Computed values

At the optB88-vdW//r²SCAN+rVV10 level, trimethylaluminium adsorbed on a full inhibitor layer of bis(dimethylamino)dimethylsilane (bound by SiMe2(NMe2)2 → SiC4H12N* + C2H6N*; 1.3 per nm²), less one molecule per cell, on clean W(110) (surface cell area 1.48 nm²) (remark: not checked against measurements) shows an adsorption energy for molecular (undissociated) adsorption, negative if favourable of -1.88 eV.